DFT results

amorphous Si3N4 with 4.3 NH2 and 4.3 NH per nm² versus amorphous SiO2 with 4.1 OH per nm², initial uptake of tetrakis(ethylmethylamido)hafnium with no inhibitor, precursor at 10 Pa
functional: transition-state theory on rev-vdW-DF2//r2SCAN+rVV10 (no better than guessing on published processes)
remark: this method missed its lab check on sticking probabilities; first steps on ideal surfaces, not a film's selectivity; one patch of a glass that a learned potential made; the slab has a lower form; this approach missed its lab check on selectivity; uptake on SiO2 may be too high
log10 of the uptake rate ratio of Si3N4 to SiO2 at 150 °C: -2.2
log10 of the uptake rate ratio of Si3N4 to SiO2 at 250 °C: -3.5
log10 of the uptake rate ratio of Si3N4 to SiO2 at 350 °C: -4.3